Computed values

compound	symmetry	case	functional	remark	result
trigonal Mo$_2$Pt$_2$Se$_7$Te	P3m1, No. 156	-	r²SCAN+rVV10	-	density of states within about 0.4 eV of the Fermi level 0.482 states/eV per atom
trigonal HfLaO$_6$P	P312, No. 149	with the lattice vectors of LaHfSbO$_6$	HSE06 hybrid DFT	-	calculated smallest direct gap 4.366 eV
orthorhombic La$_2$MgO$_5$Pb	Immm, No. 71	-	HSE06 hybrid DFT	-	calculated smallest direct gap 3.244 eV
orthorhombic silver aluminum disulfide	Amm2, No. 38	-	DFT (PBEsol)	-	density of states within about 0.4 eV of the Fermi level 0.117 states/eV per atom
trigonal Al$_6$OsReU$_4$	P$\bar{3}$m1, No. 164	uniaxial [0001] strain of +4.5%, laterally clamped	PET-OMat-S (machine-learned potential)	-	energy relative to the unstrained cell 23.50 meV/atom; uniaxial stress, positive in tension 7.238 GPa
cubic HfO$_6$Pb$_2$Sr	F$\bar{4}$3m, No. 216	-	DFT (PBEsol)	-	median energy of the optical transitions 6.156 eV
orthorhombic C$_2$Ge$_3$Si	Imm2, No. 44	at 5 GPa	r2SCAN meta-GGA	-	volume 14.9 Å³/atom
LuNb2Al4	I4/mmm	+3% biaxial strain in the (001) plane, other dimensions held	AM05	-	density of states within about 0.2 eV of the Fermi level 0.528 states/eV per atom
rhombohedral As$_5$Ga$_6$P	R3, No. 146	-	HSE06 hybrid DFT	-	lattice constant a 6.884 Å; lattice constant c 19.65 Å; density 5.089 g/cm³; mean distance to the nearest neighbour 2.419 Å
PbOsF6	R-3m	-	HSE06 hybrid DFT	-	magnetic moment 0.25 μB/atom
hexagonal Ga$_2$SeTe	P$\bar{6}$m2, No. 187	-	rev-vdW-DF2	-	formation energy -0.43 eV/atom
C14H9I	Pnma	at 3 GPa	r²SCAN+D3(BJ)	-	lowest optical phonon at the zone centre (negative if imaginary) 23.27 cm⁻¹
Rb2ZnCl2Br2	I4/mmm	-	DFT (PBEsol)	-	elastic constant C33 34.92 GPa; elastic constant C44 3.86 GPa; Poisson's ratio (Hill average) 0.322; longitudinal speed of sound in a polycrystal 2.850 km/s; transverse speed of sound in a polycrystal 1.462 km/s; elastic Debye temperature 157.9 K
triclinic C$_8$H$_7$BrO$_2$	P$\bar{1}$, No. 2	-	rVV10	doubtful	hole mass (harmonic mean over directions) 2.899 m_e
trigonal Ir$_2$MoTi$_3$	P$\bar{3}$m1, No. 164	-	r2SCAN meta-GGA	-	density of states within about 0.4 eV of the Fermi level 0.277 states/eV per atom
tetragonal IrV	-	-	BLYP	-	elastic Debye temperature 364.1 K
TlGeTe3	P21/m	at 1.5 GPa	DFT-LDA	doubtful: the cells may differ in a second way, such as a distortion that only some of them made, so their differences needn't come from the stated change	density of states within about 0.2 eV of the Fermi level 0.424 states/eV per atom
orthorhombic Cu$_6$HfMg$_3$Ti$_2$	Cmmm, No. 65	-	HSE06 hybrid DFT	-	density of states within about 0.4 eV of the Fermi level 0.395 states/eV per atom; spin polarisation near the Fermi level 8.84 %; largest spin moment on one atom 0.744 μB
monoclinic Bi$_4$In$_4$S$_3$Se$_8$Te	Pm, No. 6	-	PET-MAD-S 1.6+D3(BJ) (machine-learned potential)	without LO-TO splitting	highest zone-center phonon 263 cm-1
MnWSe4	P2/c	-	DFT (PBEsol)	-	density of states within about 0.4 eV of the Fermi level 0.570 states/eV per atom; spin polarisation near the Fermi level -8.80 %; largest spin moment on one atom 1.798 μB
B2 ScCu	Pm-3m	-	r2SCAN meta-GGA	-	bulk modulus 95 GPa
orthorhombic Lu$_2$SiZn$_3$	Fmmm, No. 69	-	DFT (PBEsol)	-	lowest optical phonon at the zone centre (negative if imaginary) -34.11 cm⁻¹
trigonal Cl$_6$Li$_2$Re	P$\bar{3}$1m, No. 162	-	r2SCAN meta-GGA	not the ground state; doubtful	hole mass (harmonic mean over directions) 3.310 m_e
tetragonal Co$_2$Pd$_5$Sn	I4/mmm, No. 139	-	MACE-MPA-0 (machine-learned potential)	-	volume 15.0 Å³/atom
trigonal Cl$_6$Mg$_2$Pb	P$\bar{3}$1m, No. 162	+3% (0001) biaxial strain	HSE06+BSE	-	binding energy of the lowest direct exciton 0.714 eV; energy of the lowest bright exciton 4.429 eV; refractive index at 589 nm with excitons 2.079
orthorhombic Se$_4$WZr	Cmm2, No. 35	-	rev-vdW-DF2	-	density of states within about 0.2 eV of the Fermi level 0.569 states/eV per atom
ScHI2	R3m	-	r²SCAN+D3(BJ)	-	electron effective mass 1.07 m_e
orthorhombic Co$_2$Fe$_3$MnNi$_2$	Amm2, No. 38	-	DFT (PBEsol)	doubtful	longest distance from Fe to its first shell of neighbours 2.496 Å
Zr3Nb3Ge2Si	P-62m	-	SevenNet-0 (machine-learned potential)	-	lowest optical phonon at the zone centre (negative if imaginary) 51.58 cm⁻¹
rhombohedral Ga$_3$Hf$_2$Ir	R$\bar{3}$m, No. 166	-	r²SCAN+SOC	doubtful: it includes the strain energy of another functional's geometry	formation energy -0.62 eV/atom
body-centered cubic metallic silver	-	-	SevenNet-l3i5 (machine-learned potential)	-	elastic constant C11 78.26 GPa; elastic constant C12 89.57 GPa; elastic constant C44 43.86 GPa
rhombohedral AlInO$_3$	R3c, No. 161	-	MACE-MPA-0+D3(BJ) (machine-learned potential)	-	elastic constant C44 91.20 GPa; Poisson's ratio (Hill average) 0.267; longitudinal speed of sound in a polycrystal 7.022 km/s; transverse speed of sound in a polycrystal 3.959 km/s; elastic Debye temperature 602.2 K